bare W(110) surface, reaction HfCl4 → HfCl3* + Cl* at a full inhibitor layer of iodoethane (bound by EtI → C2H4* + I* + ½ H2; 2.7 per nm²), 1.48 nm² supercell, gas pressure 10 Pa by transition-state theory on r2SCAN+rVV10 (remark: not checked against measurements; no saddle was found; the inhibitors move aside, over an unknown barrier; the product can fall back, so it assumes a further step that takes 1 s; the products lie above the transition state; with estimated vibrations) -> log₁₀ of the net reaction rate per surface site (s⁻¹) at 150 °C, side reactions ignored -13.3, log₁₀ of the net reaction rate per surface site (s⁻¹) at 250 °C, side reactions ignored -13.4, log₁₀ of the net reaction rate per surface site (s⁻¹) at 350 °C, side reactions ignored -13.5
amorphous Al2O3 with 7.2 F per nm², reaction Ru(tmm)(CO)3 → Ru(tmm)(CO)2* + CO (Ru(tmm)(CO)3 = tricarbonyl(trimethylenemethane)ruthenium), 1.11 nm² cell, gas at 10 Pa by transition-state theory on r2SCAN+rVV10 (remark: this method missed its lab check on sticking probabilities; one patch of a glass that a learned potential made; the slab has a lower form) -> log₁₀ of the net reaction rate per surface site (s⁻¹) at 150 °C, side reactions ignored -7.5, log₁₀ of the net reaction rate per surface site (s⁻¹) at 250 °C, side reactions ignored -6.3, log₁₀ of the net reaction rate per surface site (s⁻¹) at 350 °C, side reactions ignored -5.4, log₁₀ of the net reaction rate per surface site (s⁻¹) at 450 °C, side reactions ignored -4.7
bare Ru(0001), reaction [C2H5O]* + Ru(chd)(CO)3 → [C2H5O]Ru(chd)(CO)2* + CO (Ru(chd)(CO)3 = tricarbonyl(1,3-cyclohexadiene)ruthenium) at a full inhibitor layer of ethanol (bound by EtOH → C2H5O* + ½ H2; 5.7 per nm²), less one molecule per cell,, 1.57 nm² cell, gas at 10 Pa by transition-state theory on r2SCAN+rVV10 (remark: not checked against measurements; a spectator ligand has slipped on or left its metal; from a constrained structure, not a true saddle; the top may be a constrained point on the way into the layer; with estimated vibrations) -> log₁₀ of the net reaction rate per surface site (s⁻¹) at 150 °C, side reactions ignored -7.2, log₁₀ of the net reaction rate per surface site (s⁻¹) at 250 °C, side reactions ignored -6.3, log₁₀ of the net reaction rate per surface site (s⁻¹) at 350 °C, side reactions ignored -5.6
amorphous HfO2 with 6.7 OH per nm², reaction O-H* + HfCp2Cl2 → O-Hf(C5H5)Cl2* + CpH (HfCp2Cl2 = dichlorobis(cyclopentadienyl)hafnium) at a full inhibitor layer of acetic acid (bound by AcOH + OH* → C2H3O2* + H2O; 6.7 per nm²), less one molecule per cell,, 1.19 nm² cell, gas at 10 Pa by transition-state theory on r2SCAN+rVV10 (remark: not checked against measurements; a surface atom is drawn up, over an unknown barrier; from a constrained structure, not a true saddle; one patch of a glass that a learned potential made; the true top may be higher; with estimated vibrations) -> log₁₀ of the net reaction rate per surface site (s⁻¹) at 150 °C, side reactions ignored -12.0, log₁₀ of the net reaction rate per surface site (s⁻¹) at 250 °C, side reactions ignored -10.1, log₁₀ of the net reaction rate per surface site (s⁻¹) at 350 °C, side reactions ignored -8.9
AlN(0001) with 75% of the surface Al atoms bearing NH<sub>2</sub> and 25% bearing NH<sub>3</sub>, reaction Mo(PhEt)2 → Mo(PhEt)* + PhEt (Mo(PhEt)2 = bis(ethylbenzene)molybdenum), 1.00 nm² supercell, gas pressure 10 Pa by transition-state theory on r2SCAN+rVV10 (remark: this method missed its lab check on sticking probabilities; a lower path may exist; a structure isn't fully relaxed; from a constrained structure, not a true saddle; the polar slab has an unscreened field; with estimated vibrations) -> log₁₀ of the net reaction rate per surface site (s⁻¹) at 150 °C, side reactions ignored -10.6, log₁₀ of the net reaction rate per surface site (s⁻¹) at 250 °C, side reactions ignored -9.2, log₁₀ of the net reaction rate per surface site (s⁻¹) at 350 °C, side reactions ignored -8.1, log₁₀ of the net reaction rate per surface site (s⁻¹) at 450 °C, side reactions ignored -7.4
bare Mo(110) surface, reaction [C4H9S]* + TaCl5 → Cl* + [C4H9S]TaCl4* at a full inhibitor layer of butanethiol (bound by BuSH → C4H9S* + ½ H2; 5.9 per nm²), less one molecule per cell,, 1.54 nm² supercell, gas pressure 10 Pa by transition-state theory on optB88-vdW//r2SCAN+rVV10 (remark: not checked against measurements; from a constrained structure, not a true saddle; its electronic state is in doubt; other bonds change too; the adsorbed precursor is ionized, so this holds only at about one per cell; the separated products may be too high; the top may be a constrained point on the way into the layer; with estimated vibrations) -> log₁₀ of the net reaction rate per surface site (s⁻¹) at 250 °C, side reactions ignored -7.4, log₁₀ of the net reaction rate per surface site (s⁻¹) at 400 °C, side reactions ignored -5.9, log₁₀ of the net reaction rate per surface site (s⁻¹) at 550 °C, side reactions ignored -4.9
bare Cu(111) surface, reaction HfCp(NMe2)3 → Hf(C5H5)(NMe2)2* + NMe2* (HfCp(NMe2)3 = (cyclopentadienyl)tris(dimethylamido)hafnium) at a full inhibitor layer of 1-octanethiol (bound by OctSH → C8H17S* + ½ H2; 6.1 per nm²), less one molecule per cell,, 1.48 nm² supercell, gas pressure 10 Pa by transition-state theory on optB88-vdW//r2SCAN+rVV10 (remark: not checked against measurements; a lower path may exist; a surface atom is drawn up, over an unknown barrier; an inhibitor lifts off the surface, over an unknown barrier; from a constrained structure, not a true saddle; includes a rearrangement of the surface; the final products' energy is unknown; the inhibitors move aside, over an unknown barrier; with estimated vibrations) -> log₁₀ of the net reaction rate per surface site (s⁻¹) at 150 °C, side reactions ignored -78.5, log₁₀ of the net reaction rate per surface site (s⁻¹) at 250 °C, side reactions ignored -64.5, log₁₀ of the net reaction rate per surface site (s⁻¹) at 350 °C, side reactions ignored -55.1
SiOCH, modeled as methylated amorphous SiO<sub>2</sub> with 2.8 Si-CH<sub>3</sub> and 1.4 OH per nm², reaction C-H* + RuO4 → C-(RuO4·H)* at a full inhibitor layer of pivalic acid (bound by tBuCOOH + OH* → C5H9O2* + H2O; 0.7 per nm²), 1.45 nm² supercell, gas pressure 10 Pa by transition-state theory on optB88-vdW//r2SCAN+rVV10 (remark: not checked against measurements; one patch of a glass that a learned potential made; the slab may have a lower form; with estimated vibrations) -> log₁₀ of the net reaction rate per surface site (s⁻¹) at 150 °C, side reactions ignored -9.4, log₁₀ of the net reaction rate per surface site (s⁻¹) at 250 °C, side reactions ignored -7.6, log₁₀ of the net reaction rate per surface site (s⁻¹) at 350 °C, side reactions ignored -7.7
bare TiN(100), reaction Ru(tmm)(CO)3 → Ru(tmm)(CO)2* + CO* (Ru(tmm)(CO)3 = tricarbonyl(trimethylenemethane)ruthenium), 1.16 nm² cell, gas at 10 Pa by transition-state theory on rev-vdW-DF2//r2SCAN+rVV10 (remark: this method missed its lab check on sticking probabilities; the product can fall back, so it assumes a further step that takes 1 s) -> log₁₀ of the net reaction rate per surface site (s⁻¹) at 150 °C, side reactions ignored -1.9, log₁₀ of the net reaction rate per surface site (s⁻¹) at 250 °C, side reactions ignored -4.2, log₁₀ of the net reaction rate per surface site (s⁻¹) at 350 °C, side reactions ignored -5.6, log₁₀ of the net reaction rate per surface site (s⁻¹) at 450 °C, side reactions ignored -6.7
β-Si<sub>3</sub>N<sub>4</sub>(0001) with 6.0 OH/nm² and 6.0 NH/nm², reaction C4H12NSi* + H2 → C4H13NSi + H* at a full inhibitor layer of bis(dimethylamino)dimethylsilane (bound by SiMe2(NMe2)2 + H* → SiC4H12N* + C2H7N; 2.0 per nm²), 1.50 nm² supercell, gas pressure 10 Pa by transition-state theory on r2SCAN+rVV10 (remark: this method missed its lab check on layers' densities and losses; the slab has a lower form) -> log₁₀ of the net reaction rate per surface site (s⁻¹) at 150 °C, side reactions ignored -27.9, log₁₀ of the net reaction rate per surface site (s⁻¹) at 250 °C, side reactions ignored -22.0, log₁₀ of the net reaction rate per surface site (s⁻¹) at 350 °C, side reactions ignored -18.0, log₁₀ of the net reaction rate per surface site (s⁻¹) at 450 °C, side reactions ignored -15.1
OH-terminated amorphous TiO<sub>2</sub> (4.1 OH nm⁻²), reaction O-H* + HfCl4 → O-HfCl3* + HCl at a full inhibitor layer of acetylacetone (enol) (bound by Hacac + OH* → C5H7O2* + H2O; 2.0 per nm²), 1.46 nm² supercell, gas pressure 10 Pa by transition-state theory on optB88-vdW//r2SCAN+rVV10 (remark: not checked against measurements; one patch of a glass that a learned potential made; with estimated vibrations) -> log₁₀ of the net reaction rate per surface site (s⁻¹) at 150 °C, side reactions ignored 4.1, log₁₀ of the net reaction rate per surface site (s⁻¹) at 250 °C, side reactions ignored 4.1, log₁₀ of the net reaction rate per surface site (s⁻¹) at 350 °C, side reactions ignored 4.1
Cu<sub>2</sub>O(100) with bridging OH at an areal density of 5.6/nm², standing in for copper's native oxide, reaction Ti(NMe2)4 → Ti(NMe2)3* + NMe2* (with further changes of bonds; Ti(NMe2)4 = tetrakis(dimethylamido)titanium), 1.43 nm² supercell, gas pressure 10 Pa by transition-state theory on rev-vdW-DF2//r2SCAN+rVV10 (remark: this method missed its lab check on sticking probabilities; other bonds change too; the product can fall back, so it assumes a further step that takes 1 s; with estimated vibrations) -> log₁₀ of the net reaction rate per surface site (s⁻¹) at 150 °C, side reactions ignored -3.6, log₁₀ of the net reaction rate per surface site (s⁻¹) at 250 °C, side reactions ignored -3.7, log₁₀ of the net reaction rate per surface site (s⁻¹) at 350 °C, side reactions ignored -4.0, log₁₀ of the net reaction rate per surface site (s⁻¹) at 450 °C, side reactions ignored -5.4
hydroxylated m-ZrO<sub>2</sub>(-111), bridging OH coverage 4.5 nm⁻², reaction Zr(NMe2)4 → Zr(NMe2)3* + NMe2* (Zr(NMe2)4 = tetrakis(dimethylamido)zirconium) at a full inhibitor layer of (dimethylamino)trimethylsilane (bound by SiMe3(NMe2) + H* → SiC3H9* + C2H7N; 3.0 per nm²), less one molecule per cell,, 1.33 nm² supercell, gas pressure 10 Pa by transition-state theory on r2SCAN+rVV10 (remark: not checked against measurements; from a constrained structure, not a true saddle; other bonds change too; the product can fall back, so it assumes a further step that takes 1 s; with estimated vibrations) -> log₁₀ of the net reaction rate per surface site (s⁻¹) at 150 °C, side reactions ignored -5.3, log₁₀ of the net reaction rate per surface site (s⁻¹) at 250 °C, side reactions ignored -6.8, log₁₀ of the net reaction rate per surface site (s⁻¹) at 350 °C, side reactions ignored -9.1